DFT results

Task: estimate the BLYP result for the (110) facet of tetragonal PdMnNb<sub>2</sub> (P4/mmm) (8.1 Å thick layer).
Answer: E<sub>vac</sub> − E<sub>F</sub> 3.50 eV

Q: What does OFR2 give for MgCuAgI4 (I-4)?
A: The orientationally averaged effective hole mass (harmonic average) is 0.820 mₑ.

Task: estimate the DFT (PBEsol) result for the (100) surface of MgAg2GeO4 (I-4) (5.0 Å film).
Answer: surface energy 0.76 J/m²

Task: estimate the DFT (PBEsol) result for a Hg-on-Al substitution (site 2 of 2) in monoclinic Al<sub>4</sub>Ga<sub>3</sub>N<sub>7</sub> (C2/m) (1 out of 16) (remark: doubtful: the moment doesn't fit the electron count, so bands are partly filled on this k-mesh).
Answer: calculated largest E<sub>g</sub> near the Fermi energy 1.297 eV and calculated electronic gap between occupied and empty levels 0.000 eV

Task: estimate the DFT (PBEsol) result for CaZnPtGe2 (I-4m2).
Answer: heat of formation -0.59 eV/atom

Task: estimate the HSE12s result for the (110) facet of monoclinic Sr<sub>6</sub>GeN<sub>2</sub> (C2/m) (9.5 Å thick layer).
Answer: N(E) within ~0.2 eV of E<sub>F</sub> 0.556 states/eV per atom

Task: estimate the r2SCAN meta-GGA result for an O-on-N substitution (site 3 of 5) in triclinic Nb<sub>4</sub>Hf<sub>3</sub>C<sub>2</sub>N<sub>5</sub> (P1) (1 out of 10) (remark: doubtful: the cells may differ in a second way, such as a distortion that only some of them made, so their differences needn't come from the stated change).
Answer: N(E) within ~0.4 eV of E<sub>F</sub> 0.279 states/eV per atom

Task: estimate the r2SCAN meta-GGA result for the neutral Se vacancy (site 2 of 3) in monoclinic La<sub>3</sub>PSe<sub>2</sub> (C2/m) (36-atom supercell).
Answer: average outward breathing displacement of the defect's nearest neighbours 0.015 Å and maximum host-atom displacement Δr<sub>max</sub> 0.020 Å